Computed values

Task: estimate the a learned potential, in random cells that it relaxed and DFT didn't result for Mg1 N2 Sn1 (space group R-3m) (pair: Mg Sn).
Answer: ordering energy by a learned potential, in cells that it relaxed and DFT didn't 61 meV per atom

Q: What does a learned potential, in random cells that it relaxed and DFT didn't give for WMo3As8Te8 (space group P3m1) (pair: Mo W)?
A: The ordering energy by a learned potential, in cells that it relaxed and DFT didn't is 0.0 meV per atom.